PBE+D3(BJ) gives a sheet of In2Sb2Se3Te3 (space group Cm) (1 layer) an ionization potential (IP) of 5.43 eV. AM05 gives a (111)-oriented surface of diamond (C) (d_slab = 14.4 Å, hydrogen termination) an ionization potential (IP) of 3.35 eV. HSE06 predicts that V substituting for Mo in a sheet of WMoS4 (under +2% of biaxial strain in its plane, 25% V) has an ionization potential (IP) of 6.33 eV. revPBE gives a (112̄0)-oriented surface of CuPt-ordered InAs₀.₅Sb₀.₅ (t_film = 9.1 Å) an ionization potential (IP) of 4.65 eV.